Computed values

amorphous Si3N4 with 4.3 NH2 and 4.3 NH per nm², reaction N-H* + MoCl5 → N-MoCl4* + HCl, 1.16 nm² cell; rev-vdW-DF2//r²SCAN+rVV10 (remark: r2SCAN+rVV10 missed its lab check on barriers; its edge-sharing tetrahedra may be unusually reactive; one patch of a glass that a learned potential made; the slab has a lower form); energy of the transition state with respect to the separated reactants -0.84 eV
bare Ru(0001), reaction Hf(NEtMe)4 → C12H31HfN4* + H* (by C-H scission; Hf(NEtMe)4 = tetrakis(ethylmethylamido)hafnium) at a full inhibitor layer of aniline (bound by aniline → C6H6N* + ½ H2; 1.9 per nm²), less one molecule per cell,, 1.57 nm² cell; optB88-vdW//r²SCAN+rVV10 (remark: not checked against measurements); energy of the transition state with respect to the separated reactants -1.78 eV; ΔE‡ (from the adsorbed state) 0.63 eV; TS energy on the inhibited surface relative to that on the uninhibited surface, each at its best site 0.84 eV; energy change of reaction from isolated reactants to adsorbed products -2.42 eV
bare W(110), reaction AlMe2(OiPr) → AlMe(OiPr)* + Me* (AlMe2(OiPr) = isopropoxodimethylaluminium) at a full inhibitor layer of butanethiol (bound by BuSH → C4H9* + S* + ½ H2; 2.7 per nm²), 1.48 nm² cell; r²SCAN+rVV10 (remark: not checked against measurements; from a constrained structure, not a true saddle; the inhibitors move aside, over an unknown barrier; the top may be a constrained point on the way into the layer); energy of the transition state with respect to the separated reactants -0.04 eV; TS energy on the inhibited surface relative to that on the uninhibited surface, each at its best site 2.94 eV
clean TiN(100), reaction TiCl4 → TiCl3* + Cl* at a full inhibitor layer of acetylacetone (enol) (bound by Hacac → C5H7O2* + ½ H2; 3.4 per nm²), less one molecule per cell,, slab cell with a surface area of 1.78 nm²; optB88-vdW//r²SCAN+rVV10 (remark: not checked against measurements; from a constrained structure, not a true saddle; the top may be a constrained point on the way into the layer); energy of the transition state with respect to the separated reactants -0.84 eV; TS energy on the inhibited surface relative to that on the uninhibited surface, each at its best site 1.97 eV
hydrogenated amorphous silicon carbide (SiC:H) with 42% H (modelled as Si40C44H60), reaction Si-Si + NH3 → Si-NH2 + H-Si of one molecule with one Si-Si bond, mean over 3 typical bonds; r²SCAN on r²SCAN+rVV10 geometries (remark: barely checked against measurements; the glass is a bond-switching model; probably about 0.2 eV too low, to judge by coupled cluster on molecules; many such bonds gave no path; at some sites the attacked bond doesn't fully break); TS energy (relative to the isolated molecule and bare glass) 3.11 eV; energy barrier relative to the most stable pre-reaction complex at the bond 2.55 eV
a-MoO<sub>3</sub> with 4.1 OH/nm² (Mo native oxide model), reaction O-H* + Hf(NMe2)4 → O-Hf(NMe2)3* + HNMe2 (Hf(NMe2)4 = tetrakis(dimethylamido)hafnium) at a full inhibitor layer of (dimethylamino)trimethylsilane (bound by SiMe3(NMe2) + H* → SiC3H9* + C2H7N; 2.7 per nm²), less one molecule per cell,, slab cell with a surface area of 1.46 nm²; rev-vdW-DF2//r²SCAN+rVV10 (remark: not checked against measurements; from a constrained structure, not a true saddle; its electronic state is in doubt; one patch of a glass that a learned potential made; the true top may be higher); energy of the transition state with respect to the separated reactants -0.43 eV; ΔE‡ (from the adsorbed state) 0.73 eV
clean Mo(110), reaction [C4H10O3P]* + Mo(CO)6 → [C4H10O3P]Mo(CO)5* + CO at a full inhibitor layer of butylphosphonic acid (bound by BuPO3H2 → PC4H10O3* + ½ H2; 5.9 per nm²), slab cell with a surface area of 1.54 nm²; optB88-vdW//r²SCAN+rVV10 (remark: not checked against measurements; from a constrained structure, not a true saddle); energy of the transition state with respect to the separated reactants 5.65 eV
amorphous SiO<sub>2</sub> surface bearing 4.1 OH groups per nm², reaction O-[C4H12NSi]* + Ta(NMe2)5 → O-Ta(NMe2)4* + [C4H12NSi]NMe2 (Ta(NMe2)5 = pentakis(dimethylamido)tantalum) at a full inhibitor layer of bis(dimethylamino)dimethylsilane (bound by SiMe2(NMe2)2 + H* → SiC4H12N* + C2H7N; 2.1 per nm²), less one molecule per cell,, slab cell with a surface area of 1.45 nm²; r²SCAN+rVV10 (remark: not checked against measurements; from a constrained structure, not a true saddle; one patch of a glass that a learned potential made; the reference layer relaxed to a lower form; the slab has a lower form); energy of the transition state with respect to the separated reactants 0.92 eV; ΔE‡ (from the adsorbed state) 1.77 eV
amorphous Al<sub>2</sub>O<sub>3</sub> surface bearing 7.2 OH groups per nm², reaction O-H* + GaMe3 → O-GaMe2* + CH4 (GaMe3 = trimethylgallium) at a full inhibitor layer of aniline (bound by aniline + OH* → C6H6N* + H2O; 4.5 per nm²), slab cell with a surface area of 1.11 nm²; rev-vdW-DF2//r²SCAN+rVV10 (remark: not checked against measurements; one patch of a glass that a learned potential made; the slab has a lower form); energy of the transition state with respect to the separated reactants 1.19 eV; ΔE‡ (from the adsorbed state) 1.54 eV; TS energy on the inhibited surface relative to that on the uninhibited surface, each at its best site 1.87 eV; energy change of reaction from isolated reactants to adsorbed products 0.47 eV; E(separated products) − E(separated reactants) -0.77 eV
organosilicate glass (SiCOH) with CH3/Si = 1 (Si<sub>22</sub>C<sub>22</sub>O<sub>33</sub>H<sub>66</sub> model), reaction Si-CH3 + HCl → Si-Cl + CH4 of one molecule with one Si-CH3 bond, for one representative 1.84 Å Si–C bond, attacked Si coordinated by 3 O and 1 C, leaving C by 3 H and 1 Si, at 111°, 111° and 111° to the breaking bond; r²SCAN on r²SCAN+rVV10 geometries (remark: barely checked against measurements; the glass is a bond-switching model; probably about 0.2 eV too low, to judge by coupled cluster on molecules); TS energy (relative to the isolated molecule and bare glass) 1.83 eV; energy barrier relative to the most stable pre-reaction complex at the bond 2.11 eV
Si<sub>32</sub>P<sub>4</sub>O<sub>74</sub> model of phosphosilicate glass with one phosphorus atom per eight silicon atoms, reaction P=O + HF → P(F)-OH of one molecule with one P=O bond, search over bonds of this kind, lowest result; rev-vdW-DF2 on r²SCAN+rVV10 geometries (remark: barely checked against measurements; the glass is a bond-switching model; probably about 0.2 eV too low, to judge by coupled cluster on molecules); TS energy (relative to the isolated molecule and bare glass) 0.01 eV
glassy Al<sub>2</sub>SiO<sub>5</sub>, reaction Al-O + H2O → Al-OH + H-O of one molecule with one Al-O bond, scission of a representative 1.81 Å bond, with 4 O around the attacked aluminum and 3 Al around the leaving oxygen, whose other bonds lie 110° and 115° from it; rev-vdW-DF2 on r²SCAN+rVV10 geometries (remark: barely checked against measurements; a learned potential made the glass; other bonds change too; probably about 0.2 eV too low, to judge by coupled cluster on molecules; the search is unsure in glasses with a metal; the attacked bond doesn't fully break); TS energy (relative to the isolated molecule and bare glass) 1.71 eV
clean Cu(111), reaction HfCp(NMe2)3 → C11H22HfN3* + H* (by C-H scission; HfCp(NMe2)3 = (cyclopentadienyl)tris(dimethylamido)hafnium) at a full inhibitor layer of iodoethane (bound by EtI → C2H5* + I*; 2.7 per nm²), less one molecule per cell,, slab cell with a surface area of 1.48 nm²; rev-vdW-DF2//r²SCAN+rVV10 (remark: not checked against measurements); energy of the transition state with respect to the separated reactants -0.23 eV; ΔE‡ (from the adsorbed state) 0.73 eV; TS energy on the inhibited surface relative to that on the uninhibited surface, each at its best site 0.11 eV
clean Pt(111), reaction Hf(NMe2)4 → C8H23HfN4* + H* (by C-H scission; Hf(NMe2)4 = tetrakis(dimethylamido)hafnium) at a full inhibitor layer of aniline (bound by aniline → aniline*; 1.8 per nm²), less one molecule per cell,, slab cell with a surface area of 1.67 nm²; optB88-vdW//r²SCAN+rVV10 (remark: not checked against measurements); energy of the transition state with respect to the separated reactants -1.22 eV; ΔE‡ (from the adsorbed state) 0.95 eV; TS energy on the inhibited surface relative to that on the uninhibited surface, each at its best site 1.69 eV; energy change of reaction from isolated reactants to adsorbed products -1.80 eV
amorphous HfO<sub>2</sub> surface bearing 6.7 OH groups per nm², reaction O-H* + HfCl4 → O-HfCl3* + HCl at a full inhibitor layer of pyrrole (bound by pyrrole + OH* → C4H4N* + H2O; 3.3 per nm²), slab cell with a surface area of 1.19 nm²; rev-vdW-DF2//r²SCAN+rVV10 (remark: not checked against measurements; from a constrained structure, not a true saddle; one patch of a glass that a learned potential made; the true top may be higher); energy of the transition state with respect to the separated reactants 0.36 eV; ΔE‡ (from the adsorbed state) 1.16 eV; TS energy on the inhibited surface relative to that on the uninhibited surface, each at its best site 1.68 eV
clean Si(001)-2×1, reaction NH3(g) → NH2* + H* (dissociative adsorption; NH2 goes to the Si atom and H to the Ge atom) at neighbouring atoms of two dimers in one row (bare Si and bare Ge), 2.36 nm² cell; r²SCAN+rVV10 (remark: this method missed its lab check on barriers; a state with two lone dangling bonds may have a lower, spin-polarized form); E<sub>TS</sub> − E(separated reactants) -0.58 eV; ΔE‡_rev 1.19 eV
organosilicate glass (SiCOH) with 25% of the bridging O atoms replaced by CH<sub>2</sub> (Si<sub>32</sub>C<sub>16</sub>O<sub>48</sub>H<sub>32</sub> supercell), reaction Si-C + HCl → Si-Cl + H-C of one molecule with one Si-C bond, search over bonds of this kind, lowest result; rev-vdW-DF2 on r²SCAN+rVV10 geometries (remark: barely checked against measurements; the glass is a bond-switching model; probably about 0.2 eV too low, to judge by coupled cluster on molecules); TS energy (relative to the isolated molecule and bare glass) 1.06 eV
Si(111), with one F on each top Si atom, etch step (*Si)3SiF + FNO(g) → (*Si)2SiF2 + *Si(NO) (FNO breaking the Si-Si back bond), 1.15 nm² cell; RPBE//r²SCAN+rVV10 (remark: r2SCAN+rVV10 missed its lab check on barriers; a lower path may exist; a structure isn't fully relaxed; the path was followed in a higher electronic state); E<sub>TS</sub> − E<sub>separated</sub> reactants 0.32 eV
clean Co(0001), reaction Hf(NMe2)4 → Hf(NMe2)3* + NMe2* (Hf(NMe2)4 = tetrakis(dimethylamido)hafnium) at a full inhibitor layer of ethanol (bound by EtOH → C2H5O* + ½ H2; 5.4 per nm²), less one molecule per cell,, slab cell with a surface area of 1.47 nm²; rev-vdW-DF2//r²SCAN+rVV10 (remark: not checked against measurements; an unconfirmed saddle; the reference layer relaxed to a lower form); energy of the transition state with respect to the separated reactants 1.74 eV; ΔE‡ (from the adsorbed state) 2.29 eV
amorphous InGaZnO<sub>4</sub> surface bearing 6.9 OH groups per nm², reaction O-H* + HfCl4 → O-HfCl3* + HCl at a full inhibitor layer of aniline (bound by aniline + OH* → C6H6N* + H2O; 4.3 per nm²), slab cell with a surface area of 1.16 nm²; HSE06-D3(BJ)//r²SCAN+rVV10 (remark: not checked against measurements; from a constrained structure, not a true saddle; one patch of a glass that a learned potential made; the slab has a lower form; the top may be a constrained point on the way into the layer); energy of the transition state with respect to the separated reactants 0.97 eV; ΔE‡ (from the adsorbed state) 1.64 eV; TS energy on the inhibited surface relative to that on the uninhibited surface, each at its best site 2.86 eV
amorphous Ta<sub>2</sub>O<sub>5</sub> surface bearing 4.7 OH groups per nm², reaction O-H* + Hf(MeCp)2Me(OMe) → O-Hf(MeCp)2(OMe)* + CH4 (Hf(MeCp)2Me(OMe) = methoxo(methyl)bis(methylcyclopentadienyl)hafnium), slab cell with a surface area of 1.27 nm²; rev-vdW-DF2//r²SCAN+rVV10 (remark: r2SCAN+rVV10 missed its lab check on barriers; one patch of a glass that a learned potential made; the slab has a lower form); energy of the transition state with respect to the separated reactants -1.12 eV
amorphous SiO<sub>2</sub> with one OH group per six Si atoms (Si<sub>36</sub>O<sub>75</sub>H<sub>6</sub> model), reaction Si-OH + HCl → Si-Cl + H2O of one molecule with one Si-OH bond, one typical bond, r(Si–O) = 1.62 Å, CN(attacked Si) = 4 O, CN(leaving O) = 1 H + 1 Si, θ at O = 114° relative to the bond; PBE0-D3(BJ) on r²SCAN+rVV10 geometries (remark: barely checked against measurements; the glass is a bond-switching model; probably about 0.2 eV too low, to judge by coupled cluster on molecules; the highest of 2 saddles); TS energy (relative to the isolated molecule and bare glass) 0.91 eV; energy barrier relative to the most stable pre-reaction complex at the bond 1.38 eV
OH-terminated wz-CoO(0001), 5.7 bridge-bonded OH per nm², a model for cobalt's native oxide, reaction HfCl4 → HfCl4* (between the inhibitors) at a full inhibitor layer of aniline (bound by aniline + OH* → C6H6N* + H2O; 3.6 per nm²), slab cell with a surface area of 1.40 nm²; rev-vdW-DF2//r²SCAN+rVV10 (remark: not checked against measurements; a lower path may exist; the top may be a constrained point on the way into the layer; this method nearly closes the oxide's gap); energy of the transition state with respect to the separated reactants -0.48 eV; ΔE‡ (from the adsorbed state) 1.82 eV
methyl-terminated OSG (SiCOH) with Me/Si ≈ 0.67 (Si<sub>27</sub>C<sub>18</sub>O<sub>45</sub>H<sub>54</sub> cell), reaction Si-O + NH3 → Si-NH2 + H-O of one molecule with one Si-O bond, avg. over 3 typical bond sites; PBE0-D3(BJ) on r²SCAN+rVV10 geometries (remark: barely checked against measurements; the glass is a bond-switching model; probably about 0.2 eV too low, to judge by coupled cluster on molecules); TS energy (relative to the isolated molecule and bare glass) 1.71 eV; energy barrier relative to the most stable pre-reaction complex at the bond 1.94 eV